[LDA] Pt3Sn2 (space group Cmcm), compare: mixture: LDA equilibrium volume = 18.21 Å³/atom, formation energy in the local density approximation = -0.475 eV atom⁻¹